DFT results

* FeGaV6 [#200]: DFT-PBEsol DOS near E_F (about ±0.2 eV) 0.881 states/eV per atom
* As2Cs3In3 [#166]: SCAN DOS near E_F (about ±0.2 eV) 1.134 states/eV per atom
* vanadium digermanide (VGe2) [#139]: AM05 DOS near E_F (about ±0.2 eV) 0.427 states/eV per atom, average Fermi velocity 4.874 10⁵ m/s
* Mg2SrZn6 [#71]: HSE03 DOS near E_F (about ±0.2 eV) 0.348 states/eV per atom
* MgTaPd6 [P4/mmm]: OFR2 DOS near E_F (about ±0.2 eV) 0.471 states/eV per atom
* MoNbSSe5W [#8], +3.6% (001) biaxial strain: r²SCAN+D3(BJ) DOS near E_F (about ±0.2 eV) 0.298 states/eV per atom, energy relative to the unstrained structure 33.82 meV per atom, mean in-plane stress (negative in compression) 7.212 GPa
* AlCu3Pt [#44], [001]–[100] shear strain: +2.25%: DFT-HSE06 DOS near E_F (about ±0.2 eV) 0.253 states/eV per atom, energy relative to the unstrained structure 0.885 meV per atom, shear stress 0.970 GPa
* CuHf2IrTi2 [#123]: DFT (LDA) DOS near E_F (about ±0.2 eV) 0.494 states/eV per atom
* Pt7Ta [#139]: DFT-HSE06 (remark: doubtful) DOS near E_F (about ±0.2 eV) 0.473 states/eV per atom
* Zr2GeC MAX phase [P63/mmc]: BEEF-vdW DOS near E_F (about ±0.2 eV) 0.382 states/eV per atom
* Mo2PtSe2Te4 [#187], -2% (0001) biaxial strain: MS-PBEl DOS near E_F (about ±0.2 eV) 0.358 states/eV per atom
* CrCu3 [Pmmn], -2% biaxial strain in the (001) plane: DFT-PBEsol DOS near E_F (about ±0.2 eV) 0.588 states/eV per atom, maximum local spin moment 2.874 Bohr magnetons, energy relative to the unstrained structure 7.982 meV per atom, mean in-plane stress (negative in compression) -5.070 GPa
* AuPt3Zn4 [#123], +1.5% strain applied along the [100] axis: AM05 DOS near E_F (about ±0.2 eV) 0.236 states/eV per atom
* hcp magnesium, +3% biaxial (0001) strain at constant perpendicular cell length: TPSS (remark: doubtful) DOS near E_F (about ±0.2 eV) 0.402 states/eV per atom, energy relative to the unstrained structure 10.49 meV per atom
* BaPbRhSr [#160]: r²SCAN-L DOS near E_F (about ±0.2 eV) 1.062 states/eV per atom
* InNbZn2 [#123], at the lattice parameters of NbZn2Al: MS-B86bl DOS near E_F (about ±0.2 eV) 0.207 states/eV per atom, average Fermi velocity 7.737 10⁵ m/s
* As3Cd2Ge2K [#166]: vdW-DF-cx DOS near E_F (about ±0.2 eV) 0.271 states/eV per atom
* Rh3V [#221], +2.4% biaxial (111) strain at constant perpendicular cell length: TM DOS near E_F (about ±0.2 eV) 0.621 states/eV per atom, average Fermi velocity 4.585 10⁵ m/s, energy relative to the unstrained structure 30.43 meV per atom, mean in-plane stress (negative in compression) 14.74 GPa
* GaNNb3 [#63]: DFT-r2SCAN DOS near E_F (about ±0.2 eV) 0.466 states/eV per atom, Voigt–Reuss–Hill shear modulus 100.1 GPa, Young's modulus E in the Hill approximation 260.7 GPa, VRH Poisson's ratio 0.302, polycrystalline longitudinal sound velocity 6.525 km s⁻¹, S-wave velocity of the polycrystalline material 3.474 km s⁻¹
* epsilon-dititanium nitride, -2.4% (100) biaxial strain: DFT-r2SCAN (remark: doubtful: the average over energy may be far from the value at the Fermi level itself, and can even change the other way) DOS near E_F (about ±0.2 eV) 0.442 states/eV per atom
* Ge2MgNi [#63]: SOGGA DOS near E_F (about ±0.2 eV) 0.321 states/eV per atom
* BaIrSiO6 [P312], +2.25% shear strain between [0001] and [11-20]: DFT-r2SCAN DOS near E_F (about ±0.2 eV) 0.188 states/eV per atom, spin polarisation near the Fermi level 64.55 %, maximum local spin moment 1.520 Bohr magnetons, energy relative to the unstrained structure 0.833 meV per atom, shear stress 0.806 GPa
* AgAl5CuRh [#156]: WC DOS near E_F (about ±0.2 eV) 0.344 states/eV per atom
* C2FeSc [#38], +1.6% (001) biaxial strain: DFT-PBEsol DOS near E_F (about ±0.2 eV) 0.546 states/eV per atom, average Fermi velocity 2.261 10⁵ m/s, spin polarisation near the Fermi level -26.56 %, maximum local spin moment 0.911 Bohr magnetons, magneto-crystalline anisotropy energy per atom (positive values indicate an easy axis) 0.006 meV per atom, magnetocrystalline anisotropy energy density (positive for an easy axis) 0.086 MJ/m³
* Al3MgSr [#119]: DFT-HSE06 DOS near E_F (about ±0.2 eV) 0.225 states/eV per atom, Voigt–Reuss–Hill shear modulus 39.33 GPa, Young's modulus E in the Hill approximation 93.75 GPa, stiffness matrix element C11 86.33 GPa, stiffness matrix element C12 32.18 GPa, stiffness matrix element C13 27.50 GPa
* Sc3CoPb3Ge2 [P-62m]: DFT-r2SCAN DOS near E_F (about ±0.2 eV) 0.628 states/eV per atom, spin polarisation near the Fermi level 1.68 %, maximum local spin moment 1.380 Bohr magnetons
* TaCu2Al5 [I4/mmm]: AM05 DOS near E_F (about ±0.2 eV) 0.383 states/eV per atom
* FeGaV2 [#40]: WC DOS near E_F (about ±0.2 eV) 0.647 states/eV per atom
* ordered Zr2Co2Al0.5Ga0.5 [#12]: DFT-r2SCAN DOS near E_F (about ±0.2 eV) 0.898 states/eV per atom
* Sc2C [P-3m1]: DFT-HSE06 DOS near E_F (about ±0.2 eV) 0.530 states/eV per atom, average Fermi velocity 2.731 10⁵ m/s
* ordered CdSnSe0.5S1.5 [#139]: DFT-PBEsol DOS near E_F (about ±0.2 eV) 0.191 states/eV per atom
* VTiSe3Te [Pm]: rev-vdW-DF2 DOS near E_F (about ±0.2 eV) 0.595 states/eV per atom, spin polarisation near the Fermi level 46.16 %, maximum local spin moment 1.103 Bohr magnetons